Within RPBE, Ta diffusion along the coincidence interface of Mo(001) with TiN(001) (matched at 8:9 surface cells, rotated by 45°, TiN strained by -0.7% and -0.7%) (remark: the same calculation in r2SCAN missed its lab check; an idealized interface; may depend on the cell's width) is found to have a barrier to tantalum migration by an interstitial or interstitialcy mechanism along [010] of 1.72 eV and a barrier to tantalum migration by an interstitial or interstitialcy mechanism along [-100] of 1.72 eV.